Calculated properties

* InGaZnO4 (amorphous, low density, 5.53 g/cm³), O atom (bonded to 4 In; 3.16 Å from the defect) at interstitial H (charge -1; as H on metal; nearest metals In at 1.8 Å, In at 2.3 Å, Ga at 3.2 Å, Zn at 3.5 Å and Ga at 3.5 Å): r2SCAN meta-GGA (remark: not checked against measurements; a learned potential made the glass; usually not the lowest form at this charge; without the cell's charged background, about 0.2 eV higher per unit of positive charge; with the core hole its sign may differ) initial-state O 1s core-level binding energy shift relative to the O average in the defect-free film -0.17 eV, initial-state ΔBE(O 1s) vs. the same atom without the defect -0.22 eV